formula; symmetry; theory; area fraction of {001} facets in the Wulff shape [%]
MgZnSe2; P-4m2; r²SCAN+rVV10; 4
Sc4Al2O; I4/mmm; r²SCAN; 34.9